DFT results

1. Pd3Co2NiSi3 (Pm, #6): DFT (PBEsol) magnetic moment per atom 0.09 μB/atom
2. MnS (R-3m), +2.4% biaxial strain in the (0001) plane: DFT-LDA magnetic moment per atom 0.00 μB/atom
3. MnCdTe2 (R3m, #160): mBJ (remark: not the ground state) magnetic moment per atom 1.25 μB/atom
4. MnCu7Sb4 (Amm2), +2% uniaxial strain along [001], other dimensions held: DFT (PBE) magnetic moment per atom 0.27 μB/atom
5. Fe3Co (Cmmm, #65), [100] axis strained uniaxially by -0.8%: DFT (PBEsol) magnetic moment per atom 2.21 μB/atom [lab value: unstrained Fe3Co (phase not stated): saturation moment per atom = 2.5 μB (approximate peak value of Fe-Co alloys near this composition)]
6. In2V2O3S3 (C2), spins alternating (010) planes: HSE06 hybrid DFT magnetic moment per atom 0.00 μB/atom
7. La2FeGaO6 (R-3, #148): LDA+U (remark: not the ground state) magnetic moment per atom 0.50 μB/atom
8. Hf2TiVO8 (P-42m, #111): PBEsol+U magnetic moment per atom 0.08 μB/atom